Computed values

PBE run on SrAlGeH (P3m1) finished: formation energy = -0.5 eV/atom
HSE06 run on cubic Cs2AgGaF6 (No. 225) finished: calculated band gap = 4.9 eV
r2SCAN+D4 run on BPH3F5 (R3m) finished: volume = 11 Å³/atom
r2SCAN+U run on orthorhombic LiMn2ScO4 (No. 65) finished: volume = 11 Å³/atom
r2SCAN+U+rVV10 run on vivianite (Fe3(PO4)2·8H2O) finished: gain of a spin spiral over the lowest collinear order = 0.0 meV per magnetic atom, share of a twist's cost that competing couplings take away = 100 %, angle from collinear of the spiral's nearest spins that turn = 0.00 °, twist of the spin spiral = 0 ° per nm
LDA run on L21 Fe2TiSi, compare: mixture finished: volume in LDA = 10.84 Å³ per atom, formation energy in LDA = -0.788 eV per atom
r²SCAN run on TlSe-type In0.5Ga0.5Se finished: net magnetic moment = 0.0 μB/atom
PET-MAD corrected by r2SCAN, by classical dynamics at 300 K run on Ta2O5 (C2/m), temperature: 1200 finished: linear thermal expansion at 300 K in dynamics under a potential corrected by DFT = 1.4 10⁻⁶/K
r2SCAN+D4 run on monoclinic LiOH·4H2O (No. 8) finished: formation energy = -1.1 eV/atom
r²SCAN run on fergusonite erbium orthoniobate finished: formation energy = -3.5 eV/atom
r²SCAN run on tetragonal Fe4Rh (No. 87) finished: density = 8.75 g/cm³, energy above competing phases = 7 meV/atom, cohesive energy = 4.95 eV/atom, states at Fermi level = 0.44 per eV per atom
DD-r2SCANH with spin-orbit coupling run on Pb2BiSbO6 (R3) finished: calculated band gap = 3.2 eV